According to r2SCAN+D3(BJ)+SOC, Nb substituting for Ti in Hf3TiAl8 (space group R3m) (1 in 4) (remark: doubtful: it includes the strain energy of another functional's geometry) has a substitution energy of 0.14 eV.
At the PET-OMAD-S (machine-learned potential) level, the point defect S_P (site 2 of 3) in orthorhombic In7P3As3Sb (space group #44) (1-in-6 replacement) shows a substitution energy of -0.42 eV.
According to HSE, Sb substituting for Si (4-fold site) in ScPt2Si2 (space group P4/nmm) (1 in 16) has a substitution energy of 1.41 eV.
According to SG4, the point defect Al_Si (4-fold site) in rhombohedral CoPdGe2Si2 (space group #160) (1-in-8 replacement) (remark: doubtful: it includes the strain energy of another functional's geometry) has a substitution energy of -0.37 eV.
At the rev-vdW-DF2 level, the point defect Hf_Ta in tetragonal Ta2Si (space group #140) (1-in-16 replacement) (remark: doubtful: it includes the strain energy of another functional's geometry) shows a substitution energy of -0.26 eV.
According to GGA-PBEsol, the point defect Br_O in rhombohedral Ag3NO3Se (space group #161) (1-in-12 replacement) has a substitution energy of 0.84 eV.
At the TM level, Ag substituting for Al (site 4 of 4) in Mo3Al8 (space group C2/m) (1 in 24) (remark: doubtful: it includes the strain energy of another functional's geometry) shows a substitution energy of 1.98 eV.
At the r²SCAN level, Co substituting for Ta in TaTe4 (space group C2/c) (1 in 6) shows a substitution energy of 1.96 eV.